Simulation summary

PBEsol predicts that KGeSb (P63mc) (remark: doubtful: the gap is so narrow that the bands may be inverted) has a hole eff. mass (directional harmonic avg.) of 0.239 m₀.
MS1 gives BaCa4Bi2O2 (Pmm2) a hole eff. mass (directional harmonic avg.) of 0.209 m₀.
r2SCAN+D3(BJ)-ATM gives Sr2ScTaO6 (R-3) a hole eff. mass (directional harmonic avg.) of 3.273 m₀.
PBEsol gives In2Al3P3As2 (R3m) a hole eff. mass (directional harmonic avg.) of 0.231 m₀, a shear modulus (VRH average) of 36.61 GPa, a polycrystalline Young's modulus (Hill) of 93.95 GPa, a C11 of 127.8 GPa and a C12 of 47.52 GPa.
optB86b-vdW+U predicts that MgZn4S5 (R-3m) has a hole eff. mass (directional harmonic avg.) of 0.633 m₀.
r2SCAN gives Al2SSe2 (Cc) a hole eff. mass (directional harmonic avg.) of 1.581 m₀.
r2SCAN predicts that CsK2I3 (P-3m1) has a hole eff. mass (directional harmonic avg.) of 1.362 m₀.
r2SCAN predicts that Zn2Hg2SeS3 (P1) has a hole eff. mass (directional harmonic avg.) of 0.434 m₀.
PBEsol predicts that SrCaAuP (F-43m) has a hole eff. mass (directional harmonic avg.) of 0.130 m₀, a shear modulus (VRH average) of 28.87 GPa, a polycrystalline Young's modulus (Hill) of 73.80 GPa, a C11 of 118.6 GPa and a C12 of 23.83 GPa.
rMS-RPBEl predicts that YAgO2 (P2/m) has a hole eff. mass (directional harmonic avg.) of 1.497 m₀.
r2SCAN+D3(BJ) gives Ba2BiSbO2Te3 (Cm) a hole eff. mass (directional harmonic avg.) of 0.296 m₀.
r2SCAN predicts that Ba2MgAlBO6 (R3m) has a hole eff. mass (directional harmonic avg.) of 1.340 m₀ and a highest Γ-point phonon frequency of the simulation cell of 1159 cm⁻¹.